Calculated properties

At the HSE06 on r²SCAN geometries level, an In atom (neighbours O at 2.15, 2.15, 2.20 and 2.48 Å; nearest metal Zn at 2.93 Å; 3.68 Å from the defect) with the most spin in its sphere at an O vacancy holding one H (charge 0; as H on metal; the missing O was bonded to 3 In and 1 Zn; nearest metals Zn at 1.6 Å, In at 2.1 Å, In at 2.2 Å, In at 3.6 Å and In at 3.6 Å) in amorphous In-Ga-Zn-O (In:Ga:Zn = 4:1:1) (remark: not checked against measurements; a learned potential made the glass; this method's Ga and In couplings were 30 to 70% too small in two measured radicals; the isotropic part lacks core polarization; this form is never the stable one in HSE06) shows an isotropic hyperfine interaction with the indium-115 nucleus of 4863 MHz, a ¹¹⁵In HFCC (smallest-magnitude principal component) of 4766 MHz, a principal hyperfine parameter A_ii of ¹¹⁵In (second largest in magnitude) of 4769 MHz and an A_max(¹¹⁵In) (hyperfine principal value of largest magnitude) of 5055 MHz.
According to LAK on r²SCAN geometries, an In atom (neighbours O at 2.04, 2.07, 2.07, 2.19 and 2.39 Å; nearest metal Ga at 2.89 Å; 4.41 Å from the defect) at an O vacancy holding two H (charge +1; as two H on metals; the missing O was bonded to 2 In, 1 Ga and 1 Zn; nearest metals In at 2.1 Å, In at 2.1 Å, Ga at 2.3 Å, Zn at 2.8 Å and Ga at 3.3 Å) in amorphous In-Ga-Zn-O (In:Ga:Zn = 3:1:2) (remark: a learned potential made the glass; the isotropic part lacks core polarization; this form is never the stable one in HSE06) has an isotropic hyperfine interaction with the indium-115 nucleus of 54.1 MHz, a ¹¹⁵In HFCC (smallest-magnitude principal component) of 49.1 MHz, a principal hyperfine parameter A_ii of ¹¹⁵In (second largest in magnitude) of 49.5 MHz and an A_max(¹¹⁵In) (hyperfine principal value of largest magnitude) of 63.7 MHz.
According to r2SCAN, an In atom (neighbours O at 2.10, 2.12, 2.23, 2.23, 2.24, 2.40 and 2.60 Å; nearest metal Ga at 3.00 Å; 4.77 Å from the defect) at an O vacancy (charge +1; the missing O was bonded to 3 In and 1 Ga; nearest metals Ga at 2.1 Å, In at 2.1 Å, In at 2.3 Å, In at 2.5 Å and Ga at 3.3 Å) in a-In-Ga-O (cation ratio In:Ga = 1:1) (remark: not checked against measurements; a learned potential made the glass; this method's Ga and In couplings were 30 to 70% too small in two measured radicals; the isotropic part lacks core polarization; this form is never the stable one in HSE06) has an isotropic hyperfine interaction with the indium-115 nucleus of 131 MHz, a ¹¹⁵In HFCC (smallest-magnitude principal component) of 129 MHz, a principal hyperfine parameter A_ii of ¹¹⁵In (second largest in magnitude) of 129 MHz and an A_max(¹¹⁵In) (hyperfine principal value of largest magnitude) of 136 MHz.
According to r2SCAN, an In atom (neighbours O at 2.14, 2.15, 2.16, 2.17, 2.23 and 2.35 Å; nearest metal In at 2.96 Å; 5.13 Å from the defect) at an O vacancy (charge +1; the missing O was bonded to 1 In, 1 Ga and 2 Zn; nearest metals Ga at 1.9 Å, Zn at 2.2 Å, Zn at 2.3 Å, In at 2.5 Å and Zn at 3.3 Å) in amorphous form of InGaZnO4 (remark: not checked against measurements; a learned potential made the glass; it may ionize in a larger cell; this method's Ga and In couplings were 30 to 70% too small in two measured radicals; the isotropic part lacks core polarization; this form is never the stable one in HSE06) has an isotropic hyperfine interaction with the indium-115 nucleus of 152 MHz, a ¹¹⁵In HFCC (smallest-magnitude principal component) of 150 MHz, a principal hyperfine parameter A_ii of ¹¹⁵In (second largest in magnitude) of 150 MHz and an A_max(¹¹⁵In) (hyperfine principal value of largest magnitude) of 157 MHz.
According to r2SCAN, an In atom (neighbours O at 2.10, 2.12, 2.19, 2.19 and 2.29 Å; nearest metal Zn at 3.01 Å; 3.67 Å from the defect) at an O vacancy (charge +1; the missing O was bonded to 4 In; nearest metals In at 1.9 Å, In at 2.1 Å, In at 2.4 Å, In at 2.9 Å and In at 3.7 Å) in amorphous In-Zn oxide (In:Zn = 5:1) (remark: not checked against measurements; a learned potential made the glass; it may ionize in a larger cell; this method's Ga and In couplings were 30 to 70% too small in two measured radicals; the isotropic part lacks core polarization; this form is never the stable one in HSE06) has an isotropic hyperfine interaction with the indium-115 nucleus of 72.0 MHz, a ¹¹⁵In HFCC (smallest-magnitude principal component) of 71.3 MHz, a principal hyperfine parameter A_ii of ¹¹⁵In (second largest in magnitude) of 71.5 MHz and an A_max(¹¹⁵In) (hyperfine principal value of largest magnitude) of 73.2 MHz.
At the r2SCAN level, an In atom (neighbours O at 2.10, 2.13, 2.15, 2.16 and 2.18 Å; nearest metal Ga at 2.99 Å; 3.16 Å from the defect) at interstitial H (charge 0; as H on metal; nearest metals Zn at 1.7 Å, Zn at 1.7 Å, Ga at 2.7 Å, Zn at 3.1 Å and In at 3.2 Å) in amorphous In-Ga-Zn-O (In:Ga:Zn = 1:1:2) (remark: a learned potential made the glass; the structure isn't a minimum in HSE06; this method's Ga and In couplings were 30 to 70% too small in two measured radicals; the isotropic part lacks core polarization; this form is never the stable one in HSE06) shows an isotropic hyperfine interaction with the indium-115 nucleus of -50.5 MHz, a ¹¹⁵In HFCC (smallest-magnitude principal component) of -49.7 MHz, a principal hyperfine parameter A_ii of ¹¹⁵In (second largest in magnitude) of -50.5 MHz and an A_max(¹¹⁵In) (hyperfine principal value of largest magnitude) of -51.5 MHz.
At the HSE06 on r²SCAN geometries level, an In atom (neighbours O at 2.03, 2.05, 2.09, 2.18 and 2.30 Å; nearest metal In at 3.13 Å; 3.71 Å from the defect) at an O vacancy (charge +1; the missing O was bonded to 1 In and 2 Zn; nearest metals Zn at 1.8 Å, In at 2.1 Å, Zn at 2.5 Å, In at 3.5 Å and In at 3.5 Å) in amorphous In-Zn oxide (In:Zn = 2:1) (remark: not checked against measurements; a learned potential made the glass; this method's Ga and In couplings were 30 to 70% too small in two measured radicals; the isotropic part lacks core polarization; this form is never the stable one in HSE06) shows an isotropic hyperfine interaction with the indium-115 nucleus of -26.6 MHz, a ¹¹⁵In HFCC (smallest-magnitude principal component) of -25.9 MHz, a principal hyperfine parameter A_ii of ¹¹⁵In (second largest in magnitude) of -26.2 MHz and an A_max(¹¹⁵In) (hyperfine principal value of largest magnitude) of -27.7 MHz.
At the r2SCAN level, an In atom (neighbours O at 2.13, 2.29, 2.31 and 2.32 Å; nearest metal Ga at 3.14 Å; 1.23 Å from the defect) with the most spin in its sphere at an O vacancy (charge +1; the missing O was bonded to 1 In and 2 Ga; nearest metals In at 1.2 Å, Ga at 2.6 Å, Ga at 3.1 Å, Ga at 3.3 Å and Zn at 3.4 Å) in amorphous In-Ga-Zn-O (In:Ga:Zn = 1:4:1) (remark: not checked against measurements; a learned potential made the glass; this method's Ga and In couplings were 30 to 70% too small in two measured radicals; the isotropic part lacks core polarization; this form is never the stable one in HSE06) shows an isotropic hyperfine interaction with the indium-115 nucleus of 8301 MHz, a ¹¹⁵In HFCC (smallest-magnitude principal component) of 8219 MHz, a principal hyperfine parameter A_ii of ¹¹⁵In (second largest in magnitude) of 8226 MHz and an A_max(¹¹⁵In) (hyperfine principal value of largest magnitude) of 8458 MHz.
At the LAK on r²SCAN geometries level, an In atom (neighbours O at 2.09, 2.09, 2.12, 2.20 and 2.47 Å; nearest metal Ga at 3.07 Å; 2.7 Å from the defect) at an O vacancy (charge +1; the missing O was bonded to 3 In and 1 Ga; nearest metals In at 1.6 Å, Ga at 2.0 Å, In at 2.5 Å, In at 2.7 Å and Zn at 3.3 Å) in amorphous In-Ga-Zn-O (In:Ga:Zn = 3:2:1) (remark: not checked against measurements; a learned potential made the glass; it may ionize in a larger cell; the isotropic part lacks core polarization; this form is never the stable one in HSE06) shows an isotropic hyperfine interaction with the indium-115 nucleus of 198 MHz, a ¹¹⁵In HFCC (smallest-magnitude principal component) of 197 MHz, a principal hyperfine parameter A_ii of ¹¹⁵In (second largest in magnitude) of 197 MHz and an A_max(¹¹⁵In) (hyperfine principal value of largest magnitude) of 200 MHz.
At the LAK on r²SCAN geometries level, an In atom (neighbours O at 2.19, 2.19, 2.20, 2.21, 2.29 and 2.30 Å; nearest metal Zn at 2.85 Å; 3.41 Å from the defect) at interstitial H (charge 0; as H on metal; nearest metals Zn at 1.9 Å, Zn at 2.2 Å, Zn at 2.7 Å, Zn at 2.7 Å and Zn at 2.9 Å) in a-In-Zn-O (cation ratio In:Zn = 1:3) (remark: a learned potential made the glass; the isotropic part lacks core polarization; this form is never the stable one in HSE06) shows an isotropic hyperfine interaction with the indium-115 nucleus of -52.4 MHz, a ¹¹⁵In HFCC (smallest-magnitude principal component) of -51.1 MHz, a principal hyperfine parameter A_ii of ¹¹⁵In (second largest in magnitude) of -52.6 MHz and an A_max(¹¹⁵In) (hyperfine principal value of largest magnitude) of -53.3 MHz.
At the LAK on r²SCAN geometries level, an In atom (neighbours O at 2.13, 2.14, 2.16, 2.20, 2.31 and 2.43 Å; nearest metal Zn at 3.11 Å; 4.53 Å from the defect) at an O vacancy (charge +1; the missing O was bonded to 3 In and 1 Zn; nearest metals In at 2.1 Å, In at 2.5 Å, Zn at 2.6 Å, In at 2.9 Å and Zn at 3.4 Å) in a-In-Zn-O (cation ratio In:Zn = 1:1) (remark: not checked against measurements; a learned potential made the glass; it may ionize in a larger cell; the isotropic part lacks core polarization; this form is never the stable one in HSE06) shows an isotropic hyperfine interaction with the indium-115 nucleus of 83.0 MHz, a ¹¹⁵In HFCC (smallest-magnitude principal component) of 80.0 MHz, a principal hyperfine parameter A_ii of ¹¹⁵In (second largest in magnitude) of 81.0 MHz and an A_max(¹¹⁵In) (hyperfine principal value of largest magnitude) of 89.0 MHz.
According to r2SCAN, an In atom (neighbours O at 2.07, 2.07, 2.09 and 2.14 Å; nearest metal Zn at 3.12 Å; 2.29 Å from the defect) at an O vacancy (charge +1; the missing O was bonded to 2 In and 1 Zn; nearest metals Zn at 1.7 Å, In at 1.8 Å, In at 2.3 Å, In at 3.3 Å and Zn at 3.6 Å) in a-In-Zn-O (cation ratio In:Zn = 1:2) (remark: not checked against measurements; a learned potential made the glass; this method's Ga and In couplings were 30 to 70% too small in two measured radicals; the isotropic part lacks core polarization; this form is never the stable one in HSE06) has an isotropic hyperfine interaction with the indium-115 nucleus of 56.9 MHz, a ¹¹⁵In HFCC (smallest-magnitude principal component) of 52.5 MHz, a principal hyperfine parameter A_ii of ¹¹⁵In (second largest in magnitude) of 53.5 MHz and an A_max(¹¹⁵In) (hyperfine principal value of largest magnitude) of 64.6 MHz.
According to r2SCAN, an In atom (neighbours O at 2.08, 2.14, 2.17, 2.21, 2.27 and 2.31 Å; nearest metal In at 3.21 Å; 4.69 Å from the defect) at an O vacancy (charge +1; the missing O was bonded to 4 In; nearest metals In at 2.2 Å, In at 2.2 Å, In at 2.3 Å, In at 2.3 Å and In at 3.4 Å) in amorphous In-Ga-Zn-O (In:Ga:Zn = 10:1:1) (remark: not checked against measurements; a learned potential made the glass; it may ionize in a larger cell; this method's Ga and In couplings were 30 to 70% too small in two measured radicals; the isotropic part lacks core polarization; this form is never the stable one in HSE06) has an isotropic hyperfine interaction with the indium-115 nucleus of 170 MHz, a ¹¹⁵In HFCC (smallest-magnitude principal component) of 167 MHz, a principal hyperfine parameter A_ii of ¹¹⁵In (second largest in magnitude) of 167 MHz and an A_max(¹¹⁵In) (hyperfine principal value of largest magnitude) of 176 MHz.
At the HSE06 on r²SCAN geometries level, an In atom (neighbours O at 2.03, 2.12, 2.14 and 2.21 Å; nearest metal Zn at 3.01 Å; 1.99 Å from the defect) with the most spin in its sphere at an O vacancy (charge +1; the missing O was bonded to 1 In and 3 Zn; nearest metals Zn at 2.0 Å, In at 2.0 Å, Zn at 2.3 Å, Zn at 2.4 Å and Zn at 3.6 Å) in a-In-Zn-O (cation ratio In:Zn = 1:5) (remark: not checked against measurements; a learned potential made the glass; this method's Ga and In couplings were 30 to 70% too small in two measured radicals; the isotropic part lacks core polarization; this form is never the stable one in HSE06) shows an isotropic hyperfine interaction with the indium-115 nucleus of 1142 MHz, a ¹¹⁵In HFCC (smallest-magnitude principal component) of 1087 MHz, a principal hyperfine parameter A_ii of ¹¹⁵In (second largest in magnitude) of 1089 MHz and an A_max(¹¹⁵In) (hyperfine principal value of largest magnitude) of 1251 MHz.
At the r2SCAN level, an In atom (neighbours O at 2.12, 2.28, 2.28, 2.33 and 2.42 Å; nearest metal Ga at 2.97 Å; 2.02 Å from the defect) with the most spin in its sphere at an O vacancy (charge +1; the missing O was bonded to 4 In; nearest metals In at 2.0 Å, In at 2.2 Å, In at 2.3 Å, In at 3.0 Å and Ga at 3.2 Å) in amorphous In-Ga oxide (In:Ga = 3:1) (remark: not checked against measurements; a learned potential made the glass; it may ionize in a larger cell; this method's Ga and In couplings were 30 to 70% too small in two measured radicals; the isotropic part lacks core polarization; this form is never the stable one in HSE06) shows an isotropic hyperfine interaction with the indium-115 nucleus of 5305 MHz, a ¹¹⁵In HFCC (smallest-magnitude principal component) of 5241 MHz, a principal hyperfine parameter A_ii of ¹¹⁵In (second largest in magnitude) of 5243 MHz and an A_max(¹¹⁵In) (hyperfine principal value of largest magnitude) of 5430 MHz.
According to HSE06 on r²SCAN geometries, an In atom (neighbours O at 2.03, 2.06, 2.09 and 2.14 Å; nearest metal Zn at 3.19 Å; 5.13 Å from the defect) at an O vacancy (charge +1; the missing O was bonded to 4 Zn; nearest metals Zn at 1.9 Å, Zn at 2.0 Å, Zn at 2.3 Å, Zn at 2.5 Å and Zn at 2.6 Å) in amorphous In-Ga-Zn-O (In:Ga:Zn = 1:3:6) (remark: not checked against measurements; a learned potential made the glass; it may ionize in a larger cell; this method's Ga and In couplings were 30 to 70% too small in two measured radicals; the isotropic part lacks core polarization; this form is never the stable one in HSE06) has an isotropic hyperfine interaction with the indium-115 nucleus of 155 MHz, a ¹¹⁵In HFCC (smallest-magnitude principal component) of 153 MHz, a principal hyperfine parameter A_ii of ¹¹⁵In (second largest in magnitude) of 155 MHz and an A_max(¹¹⁵In) (hyperfine principal value of largest magnitude) of 157 MHz.